First-principles data

Calculations on hexagonal diamond Si (P6_3/mmc) with DFT (PBE) yield a bulk modulus of 88 GPa. Experiment gives Si (Fd-3m) a bulk modulus of 97.9 GPa (diamond anvil XRD).